| Crystal | Symmetry | Functional | Remark | Result | expt. |
|---|---|---|---|---|---|
| Zn5Ge | Cmmm | r2SCAN | - | closest Zn–Zn contact distance 2.70 Å; closest Zn–Ge contact distance 2.77 Å | - |
| Gd | Fm3̄m, cubic | r2SCAN | metallic, and in good metals electrons carry most of the heat | ratio of bulk to shear moduli (K/G) 1.84; speed of longitudinal sound waves 2.80 km s⁻¹; transverse sound velocity 1.57 km s⁻¹; Debye velocity 1.75 km s⁻¹; Debye temperature 159 K; amorphous limit of the lattice thermal conductivity 0.31 W/m-K | Gd (P63/mmc): longitudinal speed of sound 2950 m/s, transverse speed of sound 1680 m/s; Gd (α, P63/mmc): Debye temperature 173 K (from elastic constants, sound velocity) |
| Ba₂AgSb | Amm2, orthorhombic | r²SCAN+rVV10 | - | ⟨q_Bader⟩(Ba) 1.22 e; ⟨q_Bader⟩(Ag) -0.94 e; ⟨q_Bader⟩(Sb) -1.51 e | - |
| Fe5Ga | C2/m | r2SCAN | - | ⟨q_Bader⟩(Fe) 0.01 e; ⟨q_Bader⟩(Ga) -0.07 e | - |
| Ca₂InMoO₆ | P2₁/c, monoclinic | r²SCAN+U | - | DOS effective mass md* of the conduction band 9.3 m₀; effective density of states at the conduction band edge at 300 K 7.2e+20 cm⁻³; energy separation to the next conduction band of the same spin 0.00 eV; effective mass of holes 9.0 m₀; m*_DOS,h 9.1 m₀; effective DOS Nv (T = 300 K) 6.9e+20 cm⁻³ | - |
| LuCuOS | P4/nmm | HSE06 | - | calculated bandgap 2.53 eV | - |
| Ag₅Co₃F₁₂ | P6̄2m, hexagonal | r²SCAN+U | - | Fermi-level DOS projected onto Ag 4d orbitals (per eV per Ag atom) 0.50; Fermi-level DOS projected onto Co 3d orbitals (per eV per Co atom) 2.42; Fermi-level DOS projected onto F 2p orbitals (per eV per F atom) 0.17 | - |
| Rb₃ScSb₂Te₆ | C2/m, monoclinic | r²SCAN+rVV10 | - | single-crystal elastic constant C46 11.1 GPa | - |
| Ti₄NiBi₂ | I4/mcm, tetragonal | r2SCAN | - | avg. Bader vol. (Ti) 12.6 Å^3; avg. Bader vol. (Ni) 17.4 Å^3; avg. Bader vol. (Bi) 34.1 Å^3 | - |
| C₁₆H₁₈N₂Zn | P1̄, triclinic | r²SCAN+rVV10 shifted to the HSE06 gap | - | calculated optical absorption onset relative to Eg 0.05 eV; direct-transition absorption onset at α = 10 × 10⁴ cm⁻¹ 2.67 eV; absorption coefficient at 589 nm from direct transitions 0.00 per μm; ideal solar cell efficiency η (thickness L = 0.5 μm, direct absorption) 8.6 % | - |
| Gd₆IrCl₁₀ | P1̄, triclinic | r²SCAN+rVV10 | - | E_form -2.25 eV atom⁻¹ | - |
| Zn₃GaB₆PO₁₂ | R3m, rhombohedral | r2SCAN | - | ⟨q_Bader⟩(Zn) 1.15 e; ⟨q_Bader⟩(Ga) 1.64 e; ⟨q_Bader⟩(B) 2.45 e; ⟨q_Bader⟩(P) -0.89 e; ⟨q_Bader⟩(O) -1.57 e | - |